compound	symmetry	system	method	remark	result
an extra Ir atom in amorphous Na2Si2O5	-	charge 0, mean over cells' lowest sites	PBEsol on r²SCAN geometries	not checked against measurements; a learned potential made the glass	solution energy (against bulk Ir) 4.28 eV; solution energy (against a free Ir atom) -4.10 eV
substitutional B at a Si dangling-bond site with two C and one N back bonds near the nitrided SiO₂/4H-SiC(112̄0) interface	-	Δz = 0.7 Å into 4H-SiC from interface 2	TASK	one site in one model; one charge is only metastable; the same calculation in HSE06 missed its lab check	transition level above valence band of 4H-SiC (+1/0) -1.13 eV; transition level above valence band of 4H-SiC (0/-1) 3.20 eV; transition level above valence band of 4H-SiC (-1/-2) 3.48 eV
Si dangling bond (three O back bonds) near the SiO₂/Si(111) interface (model 2)	-	1.2 Å into the amorphous SiO2 from interface 1, total charge 0, reaction: Si• + H2 → Si-H + H	HISS	one path at one site in one model; the same calculation in HSE06 missed its lab check	energy of the initial state relative to the neutral dangling bond alone and H2 in the gas 0.04 eV; energy of the transition state relative to the neutral dangling bond alone and H2 in the gas 0.48 eV; energy of the final state relative to the neutral dangling bond alone and H2 in the gas 0.25 eV; reaction energy from separated reactants to separated products 0.23 eV
ZrHfO₄	Pc	complex of C incorporated on the O sublattice and Si incorporated on the Hf sublattice, polar orthorhombic phase, Hf and Zr in alternate (001) planes, charge +1, spin 1/2, on the O site with 2 Hf and 1 Zr at a mean 2.11 Å, about C1 symmetry, nucleus: Zr with 7 O at 2.02 to 2.87 Å and 1 C at 2.45 Å, 2.45 Å from the atom with the most spin	HSE06	the isotropic part lacks core polarization	axial ⁹¹Zr hyperfine coupling b (A∥ = a + 2b) 0.78 MHz
a-In-Ga-O (cation ratio In:Ga = 1:5)	-	O atom (bonded to 3 Ga; 2.79 Å from the defect) at an O vacancy (charge +2; the missing O was bonded to 4 Ga; nearest metals Ga at 2.2 Å, Ga at 2.3 Å, Ga at 3.1 Å, Ga at 3.1 Å and Ga at 3.1 Å)	HSE06 on r²SCAN geometries	such values missed their lab check; a learned potential made the glass; includes a lasting rearrangement of the glass	quadrupole coupling C_Q of ¹⁷O 6.93 MHz
quartz (SiO₂)	P3₂21	complex of Mg incorporated on the Si sublattice and P incorporated on the Si sublattice, global-minimum configuration found for each charge state	HSE06	the supercell may bias an open shell's anisotropy; its two charges lie on unlike sites or axes; not checked against measurements	transition level above the valence band top at a hydrostatic volume change of -1.5% (0/-1) 2.187 eV; transition level above the valence band top at a hydrostatic volume change of +1.5% (0/-1) 2.180 eV; transition level above the valence band top at -2% biaxial strain in the (001) plane (0/-1) 2.208 eV; transition level above the valence band top at +2% biaxial strain in the (001) plane (0/-1) 2.145 eV; transition level above the valence band top at -1% strain under uniaxial stress along [100] in the most favourable orientation (0/-1) 2.185 eV; transition level above the valence band top at +1% strain under uniaxial stress along [100] in the most favourable orientation (0/-1) 2.163 eV
a-In-Zn-O (cation ratio In:Zn = 1:1)	-	O atom (bonded to 4 Zn; 3.04 Å from the defect) at an O vacancy holding one H (charge -1; as H on metal; the missing O was bonded to 1 In and 2 Zn; nearest metals Zn at 1.7 Å, Zn at 1.9 Å, In at 2.1 Å, Zn at 3.3 Å and Zn at 3.5 Å)	r²SCAN	not checked against measurements; a learned potential made the glass; it may ionize in a larger cell; metals trap two of the electrons, and in HSE06 such forms are almost never as stable as charge +1; without the cell's charged background, about 0.2 eV higher per unit of positive charge; with the core hole its sign may differ	initial-state O 1s binding-energy shift (relative to its element's mean in the defect-free film) 0.04 eV; initial-state O 1s binding-energy shift (relative to the same atom without the defect) -0.02 eV
antiparallel bilayer of GaSe-type AlSe on GaSe in AbbA CbbC stacking	-	sites labeled bottom to top, uppercase for anions and lowercase for cations, strained to the same lattice parameter	LDA	not checked against measurements	valence band maximum relative to the vacuum above -5.637 eV; conduction band minimum relative to the vacuum above -4.196 eV
layered hexagonal (held flat) GaN with Mg on 12.5% of the cation sites and W on 4.17% of the cation sites	-	stress-free, one quasi-random Ga40Mg6W2N48 cell	HSE06 on r²SCAN+rVV10 geometries	this method missed its lab check	calculated band gap (counting any defect levels) 2.24 eV
gas-phase insertion reaction of SiF₂ with WBr₅ giving W(SiBrF₂)Br₄	-	-	ωB97M-V//ωB97X-D3(BJ)	this method missed its lab check on transition metals' reaction enthalpies; strong spin-orbit coupling is left out; an atom bridges the metal and another atom in the product	reaction enthalpy at 298 K -149.2 kJ/mol; Gibbs energy of reaction at 100 °C and 1 bar -81.1 kJ/mol; Gibbs energy of reaction at 200 °C and 1 bar -62.3 kJ/mol; Gibbs energy of reaction at 300 °C and 1 bar -43.5 kJ/mol; Gibbs energy of reaction at 400 °C and 1 bar -24.8 kJ/mol
rock-salt SrO with 4 Be for Sr in 16 formula units	-	one quasi-random cell, stress-free, space group P1, pseudocubic axes a ≤ b ≤ c	LDA	not checked against measurements; includes local shifts around the defects	mean polar displacement of Sr along a 0.027 Å; mean polar displacement of Sr along b 0.077 Å; mean polar displacement of Sr along c 0.042 Å; ionic polarization from formal charges 15.3 μC/cm²
clean TiN(100) surface	-	C atom (in C4H10Al; bonded to 3 H and C; one of 2 alike) of the adsorbed product of the step AlEt3 → AlEt2* + Et*, adsorption density 0.86 nm⁻²	r²SCAN+rVV10	the product may have lower forms	bond length C-H 1.09 Å; bond length C-C 1.54 Å; height above the adsorbate-free surface's top heavy atom 3.6 Å